Sr3Hg11Te2 (R-3m) by r2SCAN+rVV10 -> plasma frequency maximized over polarization directions 5.01 eV, plasma frequency anisotropy (ωp,max − ωp,min) 4.48 eV
Ti2Au2Cd9 (I4/mmm, tetragonal) by r2SCAN+rVV10 -> plasma frequency maximized over polarization directions 6.60 eV, plasma frequency anisotropy (ωp,max − ωp,min) 2.17 eV